Computed values

| Crystal | Space group | Case | Theory | Remark | Result |
|---|---|---|---|---|---|
| gaseous MoCl3(OiPr) | - | name: trichloro(isopropoxo)molybdenum | B2GP-PLYP-D3(BJ)//ωB97X-D3(BJ) | not checked against measurements | vertical ionization potential 7.91 eV; AIE 7.61 eV; VEA 1.23 eV; adiabatic electron affinity Eea 2.21 eV; VDE (anion) 3.04 eV |
| beta-silicon nitride | - | Si_i, charge -1, spin 1/2, about Cs symmetry, nucleus: N with 3 Si at 1.73 to 1.75 Å, 2.96 Å from the atom with the most spin, mean of 2 alike | r2SCAN on HSE06 geometries | in a test radical the isotropic part was over 25% off the all-electron value | a_iso(¹⁴N) 3.66 MHz; axial part b of the ¹⁴N hyperfine interaction (A∥ = a_iso + 2b) 1.29 MHz |
| PF3 adsorbed on the Rh(111) surface precovered with 4.0 × 10^14 I atoms/cm² | - | 1.01 nm² cell | rev-vdW-DF2 | - | shortest P-Rh distance (adsorbate P, surface Rh) 2.13 Å; adsorbate F–P bond length 1.59 Å |
| (001)-oriented polar orthorhombic Hf0.5Zr0.5O2 (space group Pca2_1) between short-circuited titanium-terminated TiN(111) electrodes | - | 10 cation planes thick, ordered alloy, rock-salt TiN strained to fit the film, abrupt single-domain model, polarization counted from cubic fluorite, planes counted from the interface that the polarization points away from | r2SCAN+rVV10 | not checked against measurements; the film became distorted at an interface | DOS at the Fermi level in cation layer 7 0.0016 per eV per cation; DOS at the Fermi level in cation layer 8 0.019 per eV per cation; DOS at the Fermi level in cation layer 9 0.066 per eV per cation; DOS at the Fermi level in cation layer 10 0.33 per eV per cation |
| quartz (silica) | P3221, no. 154 | Mg_Si-Sn_Si pair, net spin 2 μB at charge +2 and 1 μB at charge +1, in a metastable form at charge +1 | HSE06 | it has rearranged away from the named sites; the same atoms are lower as another defect; such values missed their lab check | effective phonon energy ħΩ in charge state +2, along the +2/+1 configuration coordinate 33 meV; E(q = +1, Req of q = +2) − E(q = +1, Req of q = +1) 1.38 eV; Huang–Rhys factor S for relaxation in charge state +1 from the geometry of charge state +2 30; effective phonon energy ħΩ in charge state +1, along the +2/+1 configuration coordinate 38 meV; luminescence band width at 0 K for capture of an electron by the defect with charge +2 0.60 eV |
| low-density a-InGaZnO4 (ρ = 5.53 g/cm³) | - | O atom (neighbours Ga at 1.82 Å (which has 4 O), In at 2.07 Å (4 O), In at 2.20 Å (5 O); 2.48 Å from the defect) at interstitial H (charge -1; as H on metal; nearest metals In at 2.0 Å, In at 2.0 Å, Zn at 2.4 Å, Zn at 2.9 Å and In at 3.1 Å) | r2SCAN ΔSCF | not checked against measurements; a learned potential made the glass; usually not the lowest form at this charge; without the cell's charged background, about 0.2 eV higher per unit of positive charge | O 1s binding energy relative to the average for oxygen in the defect-free film -0.40 eV |
| Al2O3 (amorphous) | - | reaction Al-O + H2 → Al-H + H-O of one molecule with one Al-O bond, at one 1.79 Å bond picked as typical, with the attacked Al bonded to 5 O, and the leaving O to 3 Al at angles of 121° and 129° to the bond | r2SCAN+rVV10 | this method missed its lab check on reaction energies; a learned potential made the glass; other bonds change too; the search is unsure in glasses with a metal; the attacked bond doesn't fully break | free energy change of the reaction at 25 °C with every gaseous species at 1 bar 2.53 eV; free energy change of the reaction at 400 °C with every gaseous species at 1 bar 3.03 eV; free energy change of the reaction at 900 °C with every gaseous species at 1 bar 3.70 eV |
| the gas-phase reaction WO2F → WO2 + F | - | - | RPBE//PBE0-D3(BJ) | - | enthalpy of reaction at 298 K 582.5 kJ mol⁻¹ |
| Cu2O(100) with 5.6 bridging OH per nm² (a model of copper's native oxide) | - | reaction O-[C3H9Si]* + MoCl5 → O-MoCl4* + [C3H9Si]Cl at a full inhibitor layer of (dimethylamino)trimethylsilane (bound by SiMe3(NMe2) + H* → SiC3H9* + C2H7N; 2.8 per nm²), less one molecule per cell,, 1.43 nm² cell | optB88-vdW//r2SCAN+rVV10 | not checked against measurements; other bonds change too | adsorbed-product state energy with respect to the isolated reactants -1.29 eV; reaction energy from the separated reactants to the separated products -0.60 eV |
| superlattice built from repeated rutile TiO2/ZrO2 (110) bilayers | - | 3 and 1 cation planes in turn, stress-free, space group P1, the ideal rutile cell's axes a ≤ b | LDA | the same calculation in PBEsol on the r2SCAN+rVV10 structure missed its lab check; the rutile cell can't hold a distortion that may lower it; functionals give different space groups | high-frequency dielectric constant along a 6.41; ε^∞_bb 6.41; high-frequency dielectric constant along c 7.57 |
| B_Ru defect 2.3 Å below the Ru(10-11) surface | - | - | r2SCAN+rVV10 on rescaled rev-vdW-DF2 geometries | the same calculation in rev-vdW-DF2 missed its lab check on pure metals; a host atom moved far off its site | ΔE_sub (B from BH3(g) − 3/2 H2(g), Ru to Ru(s)) 0.76 eV; segregation energy relative to the equivalent site 4.4 Å below the surface (negative if this site is favored) -0.21 eV |
| 4H-silicon carbide | P63mc, no. 186 | Be_C, on the quasi-cubic site of C, net spin 1 μB at charge +3 and 0 μB at charge +2 | DD-r2SCAN | it has rearranged away from the named sites | mass-weighted atomic displacement between the relaxed +3 and +2 charge states 1.97 amu^½ Å; largest atomic displacement between the +3 and +2 charge states 0.25 Å |
| dissociation of SiHOCH(CH2N(CH3)2)(CH3)* into dmap* and SiH* on the Si-terminated NiSi2(111) surface | - | dmap: 1-dimethylamino-2-propoxide | harmonic transition-state theory on r2SCAN+rVV10//rev-vdW-DF2 | the same calculation in rev-vdW-DF2 missed its lab check on barriers | log10 k_fwd (s⁻¹) at 200 °C 10.7; log10 k_fwd (s⁻¹) at 300 °C 11.1; log10 k_fwd (s⁻¹) at 400 °C 11.3; log10 of the backward rate constant in site⁻¹ s⁻¹ at 300 °C and unit coverages 6.9 |
| 4H-SiC:Sb (P63mc, [Sb] = 3.0×10²¹ cm⁻³, 6.25% of Si sites) | - | periodic array of neutral dopants, site beside 4 C (quasi-cubic), at the undoped r2SCAN lattice, site symmetry 3m, no spin-orbit coupling | HSE06 on r2SCAN geometries | not checked against measurements | calculated bandgap of the undoped material 3.137 eV |
| bare (110) face of molybdenum | - | reaction MoCl5 → MoCl4* + Cl* at a full inhibitor layer of benzotriazole (bound by benzotriazole → C6H5N3*; 2.0 per nm²), less one molecule per cell,, 1.54 nm² cell, gas at 10 Pa | transition-state theory on optB88-vdW//r2SCAN+rVV10 | not checked against measurements; an upper limit; with estimated vibrations | log10 of the reactive sticking coefficient at 400 °C 0.0 |
| superlattice built from repeated rutile TiO2/SnO2 (100) bilayers | - | 1 and 3 cation planes in turn, stress-free, space group P2, the ideal rutile cell's axes, single domain at 0 K and fixed strain | PBEsol | the same calculation in r2SCAN+rVV10 missed its lab check; undoped rutile TiO2 comes out much too soft | lowest eigenvalue of ε(0) 15.6; second-largest principal static dielectric constant 17.8; static dielectric constant εs (largest principal component) 18.6 |
| NbCoSi | Pnma | r2SCAN structure, axes b < a < c | PBEsol + Boltzmann transport with a constant relaxation time | the same calculation in r2SCAN missed its lab check on Hall coefficients for a constant mean free path; the mean Hall coefficient's sign depends on the scattering that is assumed | ordinary RH at 295 K (H ∥ a, low-field limit, negative if electron-like) -23.0 ×10⁻¹⁰ m³/C; ordinary low-field Hall coefficient RH for B ∥ b at 295 K (negative for electrons) 1.09 ×10⁻¹⁰ m³/C; low-field ordinary Hall coefficient RH at 295 K for B ∥ c -2.37 ×10⁻¹⁰ m³/C; directional mean of the ordinary Hall coefficient for ωcτ ≪ 1 at 295 K (RH < 0 for electrons) -8.09 ×10⁻¹⁰ m³/C |
| amorphous multicomponent oxide with In, Ga and Zn cations in a mole ratio of 1:1:2 | - | Zn atom (bonded to 4 O; 3.68 Å from the defect) at an O vacancy (charge 0; the missing O was bonded to 2 Ga and 1 Zn; nearest metals Ga at 1.4 Å, Ga at 1.4 Å, Zn at 2.1 Å, In at 3.1 Å and Zn at 3.2 Å) | HSE06 on r2SCAN geometries | such values missed their lab check; a learned potential made the glass | ⁶⁷Zn C_Q 18.2 MHz |
| PCl3 adsorbed at the bare (110) facet of RuAl | - | coverage 1.00 per nm², intact | r2SCAN+rVV10 | at best metastable, as a reacted form is lower in r2SCAN+rVV10 | adsorbate charge state from Bader charge analysis (net charge, electron gain negative) -0.27 e; adsorbate-induced work function change 0.14 eV |
| a 4-layer stack of WS2 in AbA BcB CaC BcB stacking | - | sites lettered from the bottom, anions in capitals | r2SCAN+rVV10 | not checked against measurements | layer-resolved CBM weight (layer 1, numbered bottom to top) 100 %; layer-resolved CBM weight (layer 2, numbered bottom to top) 0.00 %; layer-resolved CBM weight (layer 3, numbered bottom to top) 0.00 %; layer-resolved CBM weight (layer 4, numbered bottom to top) 0.00 % |
| monoclinic hafnium oxide | - | Ni_i, charge -1, spin 1/2, about C1 symmetry, nucleus: Hf with 7 O at 2.10 to 2.26 Å and 1 Ni at 2.71 Å, 2.71 Å from the atom with the most spin | HSE06 | hardly checked against measurements for such a metal; this charge is never the stable one; the orbital term is left out, and may be large; the isotropic part lacks core polarization | ¹⁷⁷Hf HFC principal value Aii (lowest in magnitude) -9.13 MHz; ¹⁷⁷Hf HFC principal value Aii (second largest in magnitude) -10.1 MHz; ¹⁷⁷Hf A-tensor eigenvalue of largest magnitude -10.6 MHz |
| an isolated pair of neutral Ba and Au atoms | - | lowest electronic state found, relative to the separate atoms | scalar-relativistic r2SCAN | not checked against measurements | pair interaction energy at an interatomic distance of 1.5 Å 37.45 eV; pair interaction energy at an interatomic distance of 1.6 Å 23.79 eV; pair interaction energy at an interatomic distance of 1.8 Å 8.828 eV; pair interaction energy at an interatomic distance of 2 Å 2.070 eV; pair interaction energy at an interatomic distance of 2.2 Å -1.074 eV; pair interaction energy at an interatomic distance of 2.4 Å -2.521 eV |
| diamond cubic Si | Fd-3m | interstitial W | r2SCAN | - | minimum W–Si interatomic distance in charge state +2 2.41 Å; minimum W–Si interatomic distance in charge state +1 2.40 Å; minimum W–Si interatomic distance in charge state 0 2.40 Å |
| amorphous Ga-Zn oxide (Ga:Zn = 5:1) | - | O atom (bonded to 2 Ga and 1 Zn; 3.69 Å from the defect) at an O vacancy holding one H (charge -1; as H on metal; the missing O was bonded to 3 Ga; nearest metals Ga at 1.5 Å, Ga at 1.7 Å, Ga at 1.9 Å, Ga at 3.3 Å and Ga at 3.5 Å) | r2SCAN | not checked against measurements; a learned potential made the glass; metals trap two of the electrons, and in HSE06 such forms are almost never as stable as charge +1; without the cell's charged background, about 0.2 eV higher per unit of positive charge; with the core hole its sign may differ | O 1s BE shift (initial state only) vs. mean O BE of the defect-free film 0.36 eV; initial-state ΔBE(O 1s) vs. the same atom without the defect 0.19 eV |
| Cu | Fm-3m | interstitial He at the 1/2⟨110⟩ edge dislocation, Burgers vector 1/2⟨110⟩, line along ⟨112⟩, glide plane (111), one defect per 8.7 Å of line | RPBE on PBEsol geometries | the same calculation in r2SCAN missed its lab check | Eb to the dislocation, positive if attractive 0.91 eV |
| Si-terminated PtSi(011) slab with one As atom substituted for Si in its uppermost atomic plane | - | axes b < a < c | r2SCAN+rVV10 on rescaled rev-vdW-DF2 geometries | the same calculation in rev-vdW-DF2 missed its lab check on pure metals | ΔE_sub (As from AsH3(g) − 3/2 H2(g), Si to Si(s)) -0.97 eV; segregation energy relative to the equivalent site 5.1 Å below the surface (negative if this site is favored) -1.58 eV |
| a parallel bilayer of WSe2 with its upper layer shifted 5/12 of the cell's long diagonal from AbA AbA stacking | - | under a vertical pressure of 0.5 GPa, sites lettered from the bottom, anions in capitals, AbA BcB is at 1/3 | r2SCAN+rVV10 | not checked against measurements | H − H(AbA BcB) 9.90 meV per unit cell; spacing of the atomic planes bounding the van der Waals gap 3.268 Å; ΔV (top vacuum − bottom vacuum) -35.7 mV |
| F_i defect in amorphous In-Ga oxide, cation ratio In:Ga = 1:2 | - | at a site where it rests at charge -1 as a fluoride ion, with F bonded to Ga at 1.91 Å, Ga at 2.29 Å, Fermi level at the conduction band minimum, against ½F2 | HSE06 | a learned potential made the glass; not checked against measurements; one site in one model | defect formation energy E^f[X^q] for q = -1 -3.26 eV |
| Sc-doped polar orthorhombic Hf0.5Zr0.5O2 (Pca2₁) with Sc on 6.25% of cation sites and charge-compensating vacancies on 1.56% of O sites | - | (111) film at +1% biaxial strain, one quasi-random Hf15Zr15Sc2O63 cell, uniform polarization reversal with oxygen crossing the cation planes, through Pbcm | r2SCAN+rVV10 | - | average volume per cation in the transition-state structure 33.39 Å3; calculated Eg (at the transition state) 3.88 eV |
| hydroxylated m-ZrO2(-111) slab carrying 4.5 bridging OH per nm² | - | tetrakis(dimethylamido)hafnium adsorbed on a full inhibitor layer of butanal (bound by butanal + H* → C4H9O*; 3.0 per nm²), 1.33 nm² cell | optB88-vdW//r2SCAN+rVV10 | not checked against measurements | molecular adsorption energy (negative if bound) -1.04 eV |
| gaseous GaBr3(C2H4) | - | name: tribromo(ethylene)gallium | r2SCAN-D4//ωB97X-D3(BJ) | not checked against measurements | vertical ionization potential 9.65 eV; AIE 9.42 eV; VEA 0.46 eV; adiabatic electron affinity Eea 2.32 eV; VDE (anion) 3.43 eV |
| rutile TiO2 with 1 Sc for Ti and 1 interstitial H in 16 formula units | - | lowest arrangement found, stress-free, space group P1, the ideal rutile cell's axes a ≤ b, single domain at 0 K and fixed strain | PBEsol | the same calculation in r2SCAN+rVV10 missed its lab check; the rutile cell can't hold a distortion that may lower it; functionals disagree on how polar it is; seems to include a switch that may be irreversible; the cell is polar, so this may be a frozen ferroelectric's response; undoped rutile TiO2 comes out much too soft | relative permittivity εr in the c direction from the D–E chord between ±1 MV/cm 310; induced polarization at 1 MV/cm in the stiffer direction along the c axis 17.49 μC/cm²; dielectric energy density at 1 MV/cm along the stiffer of the ±c directions 7.58 J/cm³; polarization change ΔP from 0 to 1 MV/cm along the softer of the ±c directions 37.27 μC/cm²; U_stored (E = 1 MV/cm, E ∥ c, softer polarity) 13.71 J/cm³ |